Simulation summary

Within GGA-PBEsol, Fe in an interstitial position in alpha-aluminum(III) oxide [R$\bar{3}$c] (+3 charge state with 1 unpaired e⁻) (remark: sensitive to a small gap between the defect's levels) is found to have a Fe self-force constant along the softest principal axis of 36.2 eV/Å², an intermediate principal value of the onsite force-constant tensor Φ$_{ii}$ of the iron atom of 37.2 eV/Å² and a largest eigenvalue of the on-site force-constant matrix of Fe of 43.4 eV/Å².

Within r²SCAN, a Fe atom occupying a Ga lattice site in zinc-blende gallium(III) antimonide (charge state -1, 4 unpaired electrons) is found to have an on-site IFC of Fe (isotropic) of 7.7 eV/Å².